{"formula": "Hf₃Zr₃GaSb₂(101̄0) surface", "sg": "P6̄2m", "case": "6.5 Å thick film", "xc": "r2SCAN", "surface energy [J m⁻²]": 1.74}
{"formula": "Cs₂PdH₂(001) surface", "sg": "Pnnm", "case": "10.8 Å thick film", "xc": "r2SCAN+SOC", "remark": "doubtful: it includes the strain energy of another functional's geometry", "surface energy [J m⁻²]": 0.20}
{"formula": "MgLaSn(100) surface", "sg": "I4/mmm", "case": "6.8 Å thick film", "xc": "r2SCAN+SOC", "remark": "doubtful: it includes the strain energy of another functional's geometry", "surface energy [J m⁻²]": 1.09}
{"formula": "La₃RuIn(101̄0) surface", "sg": "P6₃/mmc", "case": "13.0 Å thick film", "xc": "PBEsol", "surface energy [J m⁻²]": 0.69}
{"formula": "Y₄RuNi₃(110) surface", "sg": "P4/mmm", "case": "4.7 Å thick film", "xc": "PET-OMat-S (machine-learned potential)", "surface energy [J m⁻²]": 0.97}
{"formula": "MgHf2In3", "sg": "P4/mmm", "case": "(110) surface, 8.8 Å film", "xc": "MACE-MPA-0 (machine-learned potential)", "surface energy [J m⁻²]": 0.98}
{"formula": "Al2BP2As", "sg": "I-4m2", "case": "(100) surface, 9.1 Å film", "xc": "PBEsol+D3", "remark": "doubtful: it includes the strain energy of another functional's geometry", "surface energy [J m⁻²]": 1.02}
{"formula": "CdHgS₂(100) surface", "sg": "P4̄m2", "case": "14.5 Å thick film", "xc": "PET-OMat-S (machine-learned potential)", "surface energy [J m⁻²]": 0.26}